First-principles data

Within BEEF-vdW, barium nickelate in P63mc (+2.25% biaxial strain in the (0001) plane, other dimensions held) is found to have a strain energy per atom of 6.877 meV per atom and an average of the two in-plane principal stresses (tension taken as positive) of 3.694 GPa.
Within PET-OMat-S (machine-learned potential), Cu2 Hf1 Pd1 Sc2 Zn3 in Amm2 (-1.5% biaxial strain in the (001) plane) is found to have a strain energy per atom of 3.429 meV per atom and an average of the two in-plane principal stresses (tension taken as positive) of -2.231 GPa.
Within PET-OMat-S (machine-learned potential), Pt8 Sn1 in I4/mmm (-0.8% biaxial strain in the (110) plane) is found to have a strain energy per atom of 0.631 meV per atom and an average of the two in-plane principal stresses (tension taken as positive) of -0.862 GPa.
Within MACE-MPA-0 (machine-learned potential), Ti7In4 in R-3m (+1% uniaxial strain along [0001]) is found to have a strain energy per atom of 0.924 meV per atom and a uniaxial stress σ (positive in tension) of 1.531 GPa.
2H-copper aluminum oxide in P63/mmc (+6.75% shear strain between [1-100] and [0001]) was studied in DFT (r2SCAN), where its strain energy per atom equals 5.796 meV per atom and its σ_shear equals 2.761 GPa.
ordered In0.25Al0.5Ga0.25Sb0.75As0.25 in Pm (+1% biaxial strain in the (001) plane) was studied in DFT-PBEsol, where its strain energy per atom equals 1.779 meV per atom and its average of the two in-plane principal stresses (tension taken as positive) equals 1.003 GPa.
ordered Hg0.375Zn0.625S0.75Se0.25 in P3m1 (+1.6% biaxial strain in the (0001) plane, other dimensions held) was studied in Stillinger-Weber (force field), where its strain energy per atom equals 6.144 meV per atom and its average of the two in-plane principal stresses (tension taken as positive) equals 2.698 GPa.
Within PET-OMat-S (machine-learned potential), Co2 Cr1 N1 Pd1 in P4/mmm (+1.6% uniaxial strain along [001]) is found to have a strain energy per atom of 2.019 meV per atom and a uniaxial stress σ (positive in tension) of 3.491 GPa.
Within SevenNet-0 (machine-learned potential), Ba3 Nb2 O9 Sn1 in P-3m1 (-2% biaxial strain in the (10-10) plane) is found to have a strain energy per atom of 8.916 meV per atom and an average of the two in-plane principal stresses (tension taken as positive) of -5.003 GPa.
boron nitride in F-43m (-2% biaxial strain in the (111) plane) was studied in DFT-PBEsol, where its strain energy per atom equals 16.74 meV per atom and its average of the two in-plane principal stresses (tension taken as positive) equals -23.30 GPa.
Within MACE-MPA-0 (machine-learned potential), Ga7 Ti1 in Fm-3m (-0.5% biaxial strain in the (001) plane) is found to have a strain energy per atom of 0.273 meV per atom and an average of the two in-plane principal stresses (tension taken as positive) of -0.517 GPa.
Within EAM (force field), Ag1 Co1 Cu3 in R3m (-3% biaxial strain in the (0001) plane) is found to have a strain energy per atom of 17.04 meV per atom and an average of the two in-plane principal stresses (tension taken as positive) of -7.617 GPa.
Al1 Au1 Ti1 in P63/mmc (-1.5% biaxial strain in the (10-10) plane) was studied in PET-OMat-S (machine-learned potential), where its strain energy per atom equals 5.348 meV per atom and its average of the two in-plane principal stresses (tension taken as positive) equals -3.525 GPa.
barium metaniobate in Pmma (+2.4% biaxial strain in the (001) plane) was studied in DFT-PBEsol, where its strain energy per atom equals 14.39 meV per atom and its average of the two in-plane principal stresses (tension taken as positive) equals 6.693 GPa.
Within MACE-MPA-0 (machine-learned potential), Ag3 Pd3 Sn2 in R3m (+2.25% shear strain between [0001] and [1-100]) is found to have a strain energy per atom of 0.479 meV per atom and a σ_shear of 0.386 GPa.
Within DFT-PBEsol, Bi3 Hg4 K1 in P4/mmm (-4.5% biaxial strain in the (001) plane) is found to have a strain energy per atom of 14.80 meV per atom and an average of the two in-plane principal stresses (tension taken as positive) of -1.148 GPa.
Au4Zn2Al in I4/mmm (+0.8% biaxial strain in the (001) plane) was studied in DFT (r2SCAN) (remark: doubtful), where its strain energy per atom equals 0.402 meV per atom.
cadmium selenide in P42/mnm (+1.5% biaxial strain in the (100) plane) was studied in PET-OMat-S (machine-learned potential), where its strain energy per atom equals 2.133 meV per atom and its average of the two in-plane principal stresses (tension taken as positive) equals 0.738 GPa.
Within BKS (force field), alpha-quartz silica (+1.5% shear strain between [0001] and [11-20]) is found to have a strain energy per atom of 0.448 meV per atom and a σ_shear of 0.755 GPa.
A 2D sheet of ordered BiOCl0.5Br0.5 (-1% biaxial strain in its plane) was studied in DFT (LDA), where its strain energy per atom equals 2.125 meV per atom and its average in-plane stress σ2D (+ tensile, − compressive) equals -1.404 N/m.
Within MACE-MPA-0 (machine-learned potential), Fe5 Si1 in P-62m (+1% biaxial strain in the (0001) plane) is found to have a strain energy per atom of 2.092 meV per atom and an average of the two in-plane principal stresses (tension taken as positive) of 2.912 GPa.
Within vdW-DF3-opt1, spinel ZnGa2O4 in Fd-3m (+1.6% uniaxial strain along [001]) is found to have a strain energy per atom of 0.995 meV per atom and a uniaxial stress σ (positive in tension) of 2.240 GPa.
Within r2SCAN+rVV10, molybdenum trioxide in Cmcm (-1% uniaxial strain along [010]) is found to have a strain energy per atom of 0.346 meV per atom and a uniaxial stress σ (positive in tension) of -0.431 GPa.
delafossite LaCuO2 in R-3m (+3% biaxial strain in the (11-20) plane) was studied in DFT (r2SCAN), where its strain energy per atom equals 19.11 meV per atom and its average of the two in-plane principal stresses (tension taken as positive) equals 5.512 GPa.
Ag1 Cd1 Na1 S1 Se1 in P3m1 (+1.5% uniaxial strain along [1-100]) was studied in DFT (r2SCAN), where its strain energy per atom equals 0.736 meV per atom and its uniaxial stress σ (positive in tension) equals 0.750 GPa.
Ca1 Ge2 O5 in P-1 (-0.75% biaxial strain in the (001) plane) was studied in rigid-ion Morse (force field) (remark: doubtful), where its strain energy per atom equals 1.062 meV per atom and its average of the two in-plane principal stresses (tension taken as positive) equals -1.951 GPa.
6H-zinc sulfide (+3% uniaxial strain along [11-20], other dimensions held) was studied in Stillinger-Weber (force field), where its strain energy per atom equals 5.655 meV per atom and its uniaxial stress σ (positive in tension) equals 3.153 GPa.
Within DFT (r2SCAN), rock-salt cadmium sulfide in Fm-3m (+3.6% biaxial strain in the (111) plane) is found to have a strain energy per atom of 20.40 meV per atom and an average of the two in-plane principal stresses (tension taken as positive) of 4.511 GPa.
Within PET-OMat-S (machine-learned potential), Pr1 Rb1 S2 in R-3m (+1.5% biaxial strain in the (0001) plane) is found to have a strain energy per atom of 3.571 meV per atom and an average of the two in-plane principal stresses (tension taken as positive) of 1.238 GPa.
Fe1 Ga4 Sc2 Sn2 in I4/mmm (-0.75% biaxial strain in the (001) plane) was studied in DFT-PBEsol, where its strain energy per atom equals 1.268 meV per atom and its average of the two in-plane principal stresses (tension taken as positive) equals -1.379 GPa.
Within SevenNet-l3i5 (machine-learned potential), Hf1 Ni1 Si3 in P2/m (-1.6% biaxial strain in the (100) plane) is found to have a strain energy per atom of 5.004 meV per atom and an average of the two in-plane principal stresses (tension taken as positive) of -3.338 GPa.
SiSe2 in P21/c (-2% uniaxial strain along [010]) was studied in MACE-MPA-0 (machine-learned potential), where its strain energy per atom equals 0.683 meV per atom and its uniaxial stress σ (positive in tension) equals -0.392 GPa.